[SevenNet-0 (machine-learned potential)] yttrium hafnium niobium oxide (YHfNbO6) [P-31c]: compression modulus = 140 GPa
[HSE06] C4CuInN4 [P-43m]: computed lowest direct bandgap = 4.740 eV
[r²SCAN] YPtAuAg intermetallic [I-4m2], -0.5% uniaxial strain along [001] (remark: without LO-TO splitting): top zone-centre optical mode = 184 1/cm
[PBEsol] Mg2SeTe [P-4m2]: cell volume per atom = 29.6 Å^3/atom
[PBEsol] beryllium sulfide (BeS) [P42/mnm], +1% uniaxial strain along [001], other dimensions held: elastic strain energy = 0.731 meV atom⁻¹, uniaxial stress (tension positive) = 1.898 GPa
[HSE12] scandium titanium telluride (Sc2TiTe4) [Cmmm]: electronic density of states near the Fermi level (within about 0.2 eV) = 0.163 states/eV per atom, electron spin polarization in an energy window around E_F = 61.85 %, largest on-site spin moment = 1.512 Bohr magnetons
[PBEsol] barium aluminum niobium oxide (Ba2AlNbO6) [Fm-3m]: isotropic shear modulus μ (Hill approximation) = 103.8 GPa, Hill Young's modulus E_H = 259.6 GPa, C11 = 274.2 GPa, C12 = 122.8 GPa, C44 = 128.2 GPa
[r²SCAN] BaSrAl4S4Se4 [C222]: cell volume per atom = 26.6 Å^3/atom